Computed values

## the reaction SiH3CH3* → CH3* + SiH3* on Ni/Si-terminated NiSi(111) precovered with 2.6 Si per nm², 1.16 nm² cell
harmonic transition-state theory on RPBE//rev-vdW-DF2 results
log10 of the reverse reaction rate per site in s⁻¹ at unit coverages and 300 °C: -11.4
log10 of the reaction probability per incident gas molecule at 300 °C: -21.8

## reaction N2H4* → 2 NH2* on Rh(211) precovered with 1.7 hfac per nm², 1.78 nm² cell, hfac: hexafluoroacetylacetonate
harmonic transition-state theory on RPBE//rev-vdW-DF2 results
remark: the layer has a lower arrangement that the search missed; the search may have missed a lower arrangement of the layer
log10 of the reverse reaction rate per site in s⁻¹ at unit coverages and 300 °C: -7.8